First-principles data

compound & space group & system & functional & calculated band gap [eV] \\
\hline
tetragonal Ti$_3$FeIr$_2$(101) surface & No. 123 & slab thickness = 8.4 Å & r2SCAN+rVV10 & 0.0 \\